{"compound": "GeSb3AsTe4", "space_group": "P3m1", "system": "substrate: InAs(111)", "method": "r2SCAN+rVV10", "epitaxial strain on InAs(111) (best simple match) [%]": 2, "ε_misfit on InAs(111) (best match with symmetry retained) [%]": 2, "lattice mismatch strain with InAs(111) for the best simple match that retains symmetry [%]": 2, "minimum coincidence cell area A_min on InAs(111) for misfit up to 2% [Å²]": 192}